DFT results

| compound | case | method | remark | E_B(Ga 2p3/2) (adsorbate-free surface E_vac = 0, calibrated to one experimental line) [eV] |
|---|---|---|---|---|
| GaN(10-10) (clean surface) | surface Ga atom (bonded to 3 N, and to N of the adsorbate; level with the adsorbate-free surface's top heavy atom; one of 2 alike) beside the adsorbed product of the step N2H4 → NHNH2* + H* (N2H4 dissociates at a bond to H), coverage = 1.01/nm2 | PBEsol ΔSCF on r2SCAN+rVV10 geometries | its lab check passed, but had no case like this; its calibration, in a metal, may not carry over; the product may have lower forms | 1121.72 |
| clean β-Ga2O3(010) surface | surface Ga atom (bonded to 4 O; 0.7 Å below the adsorbate-free surface's top heavy atom) beside reacted H2S (split into SH (on Ga) and H (on O)), coverage = 0.73/nm2 | r2SCAN ΔSCF on r2SCAN+rVV10 geometries | its lab check passed, but had no case like this; the surface is metastable, as it has a lower form; its calibration, in a metal, may not carry over; other products may be lower | 1124.09 |